Simulation summary

α-cristobalite SiO2(101) with 4.9 single silanols per nm², surface O atom (bonded to H and Si, and to Hf of the adsorbate; level with the adsorbate-free surface's top heavy atom) beside the adsorbed product of the step Hf-O-H* + Ti(OMe)4 → Hf-O-Ti(OMe)3* + MeOH (earlier: HfCl4 binds at O-H and loses Cl as HCl, then H2O replaces the grafted group's Cl with OH, releasing HCl (three times)), coverage 0.61 per nm² by r²SCAN on r²SCAN+rVV10 geometries (remark: the product may have lower forms) => net Bader charge of the oxygen atom in the ground state -1.46 e, Bader charge of O with the core hole (hole charge included) -0.88 e